When SrCoIrO6 (space group P312) is calculated with r²SCAN+U, the Co quadrupolar coupling magnitude is 18.5 MHz, the highest-frequency Co NQR line is 3.91 MHz, the EFG tensor eigenvalue Vzz for O is -5.73 ×10²¹ V/m², the quadrupole asymmetry parameter for oxygen is 0.95, the O quadrupolar coupling magnitude is 3.55 MHz and the highest-frequency O NQR line is 0.946 MHz.

We ran r²SCAN+U shifted to the HSE06 gap on CaLa2MnO6 (space group R-3) and found that its E_onset (direct absorption, α = 1/μm) is 4.31 eV, its theoretical absorption edge offset above Eg is 0.09 eV, its E_onset (direct absorption, α = 10/μm) is 4.43 eV, its direct absorption coefficient at 589 nm is 0.00 per μm and its η_max of an ideal 0.5 μm thick solar cell (direct transitions only) is 0.0 %.

When K2TlNpO5 (space group Immm) is calculated with r2SCAN, the effective mass of electrons along the crystallographic b axis is 11 mₑ and the electron effective mass along a is 41 mₑ.

When Ni7Si2Sb (space group I4/mmm) is calculated with r2SCAN, the DOS(EF) is 0.48 per eV per atom.

When PtAuTe4 (space group C2/m) is calculated with r²SCAN+rVV10, the number of 5p electrons per tellurium atom in filled states is 4.1 and the EF-referenced center of mass of the occupied Te 5p partial DOS is -3.71 eV.

When Tl2Pa3Se8 (space group C2/m) is calculated with r²SCAN+rVV10, the EFG tensor eigenvalue Vzz for Tl is -5.90 ×10²¹ V/m² and the quadrupole asymmetry parameter for thallium is 0.66.

When BiAlOsO6 (space group P312) is calculated with r2SCAN, the formation enthalpy is -1.75 eV per atom.

When HfTi2Ir2In3 (space group Amm2) is calculated with r2SCAN, the shear elastic modulus is 71.4 GPa, the Young's modulus (Y) is 184 GPa, the Poisson's ratio is 0.29, the mass per unit volume is 11.3 g/cm^3, the bulk modulus −V(∂P/∂V) is 146 GPa and the A^U is 0.11.

When Hf8Rh3Ag (space group P4/mmm) is calculated with r2SCAN, the elastic constant C11 is 222 GPa, the elastic constant C12 is 110 GPa, the elastic constant C13 is 115 GPa, the elastic constant C33 is 188 GPa, the elastic constant C44 is 76.5 GPa and the elastic constant C66 is 65.9 GPa.

We ran r²SCAN shifted to the HSE06 gap on KTl(HF2)2 (space group I422) and found that its E_onset (direct absorption, α = 1/μm) is 6.48 eV, its theoretical absorption edge offset above Eg is 0.72 eV, its E_onset (direct absorption, α = 10/μm) is 6.54 eV, its direct absorption coefficient at 589 nm is 0.00 per μm and its η_max of an ideal 0.5 μm thick solar cell (direct transitions only) is 0.0 %.

When tilasite (CaMg(AsO4)F) is calculated with r2SCAN (remark: elastically unstable), the elastic constant C11 is 171 GPa, the elastic constant C12 is 57.0 GPa, the elastic constant C13 is 44.9 GPa, the elastic constant C22 is 221 GPa, the elastic constant C23 is 59.7 GPa and the elastic constant C33 is 144 GPa.

When Ba2MnCrO6 (space group C2/m) is calculated with r²SCAN+U, the saturation magnetization is 0.085 T.

We ran r2SCAN on MnFe2AuN (space group P4/mmm) and found that its σ_abs/V for a small spherical nanoparticle in water at λ = 400–700 nm is 14 μm²/μm³ and its σ_abs/V for a small spherical nanoparticle in water at λ = 700–1350 nm is 5.8 μm²/μm³.

We ran r2SCAN on Ti2MnCoPt2Ga2 (space group P-4m2) and found that its atomic volume is 14.3 Å³ per atom.

When C9H3DyO6 (space group P4322) is calculated with r²SCAN+rVV10, the bulk modulus −V(∂P/∂V) is 25.7 GPa.

We ran r2SCAN on Y3MnAl3Si2 (space group P-62m) and found that its shear elastic modulus is 70.7 GPa, its Young's modulus (Y) is 168 GPa, its Poisson's ratio is 0.19, its mass per unit volume is 4.35 g/cm^3, its bulk modulus −V(∂P/∂V) is 89.6 GPa and its A^U is 0.36.

When C14H40N6O16 (space group P-1) is calculated with r²SCAN+rVV10 shifted to the HSE06 gap, the E_onset (direct absorption, α = 1/μm) is 5.67 eV, the theoretical absorption edge offset above Eg is 0.50 eV, the E_onset (direct absorption, α = 10/μm) is 6.57 eV, the direct absorption coefficient at 589 nm is 0.00 per μm and the η_max of an ideal 0.5 μm thick solar cell (direct transitions only) is 0.0 %.

When Ca2Zn6Ge3 (space group P-62m) is calculated with r2SCAN, the reflectivity at 450 nm is 58 %, the reflectivity at 550 nm is 52 %, the reflectivity at 633 nm is 48 % and the reflectivity at 650 nm is 47 %.

We ran r2SCAN on Ba2MgGa4Al3 (space group P-4m2) and found that its shear elastic modulus is 36.4 GPa, its Young's modulus (Y) is 88.5 GPa, its Poisson's ratio is 0.21, its mass per unit volume is 4.68 g/cm^3, its bulk modulus −V(∂P/∂V) is 51.5 GPa and its A^U is 0.26.

When CsNaTiBr6 (space group P312) is calculated with r²SCAN+rVV10, the EFG tensor eigenvalue Vzz for Br is 20.7 ×10²¹ V/m², the quadrupole asymmetry parameter for bromine is 0.06, the Br quadrupolar coupling magnitude is 154 MHz and the highest-frequency Br NQR line is 77.2 MHz.

We ran r²SCAN+rVV10 on Li3BiI6 (space group C2) and found that its theoretical minimum direct band gap with spin-orbit coupling is 2.11 eV.

When CaRuF6 (space group P312) is calculated with r2SCAN, the net magnetization is 0.00 μB per atom.

When YSi3N5 (space group P212121) is calculated with r2SCAN, the elastic constant C11 is 345 GPa, the elastic constant C12 is 103 GPa, the elastic constant C13 is 93.0 GPa, the elastic constant C22 is 347 GPa, the elastic constant C23 is 107 GPa and the elastic constant C33 is 248 GPa.

We ran r²SCAN shifted to the HSE06 gap on Cu2BeSnS4 (space group I-42m) and found that its real part of the refractive index at 589 nm with the electric field perpendicular to c is 2.94 and its refractive index at 589 nm for light polarized along c is 3.04.